Simulation summary

| crystal | space group | method | remark | result |
|---|---|---|---|---|
| (0001) CsGe3Rh4 surface | R-3m, rhombohedral | r2SCAN+rVV10 | - | workfunction 1.76 eV |
| Cd10Mg4SiTe16 | I-42m, tetragonal | r2SCAN+rVV10 | - | average volume per atom 34.0 Å³ per atom |
| CsMgN3W | C2221, orthorhombic | HSE06 | - | calculated energy gap 2.14 eV |
| O12ScY7 | C2/c, monoclinic | r²SCAN | - | formation energy per atom -3.86 eV/atom |
| (100) HoInNi4 surface | F-43m, cubic | r²SCAN | on (100), nearest to Ho and Ni | r2SCAN NH3* dissociation barrier 0.76 eV; NH3 dissociation TS energy (r2SCAN) -0.3 eV; r2SCAN dissociative adsorption energy of NH3 (adjacent fragments) -1.05 eV |
| ordered In0.5Ga0.5Sb | Pna21, orthorhombic | HSE06 | - | net magnetic moment μ 0.00 μB per atom |
| (10-3) GeO6Sn2 surface | P21/c, monoclinic | r2SCAN+rVV10 | - | surface energy σ 1.62 J m⁻² |
| Li2CaSn | Fm-3m | r²SCAN | - | theoretical density 3.46 g cm⁻³; E_compound − E_competing phases -43 meV atom⁻¹; E_coh 2.70 eV/atom; electronic DOS g(E_F) 0.02 per eV per atom |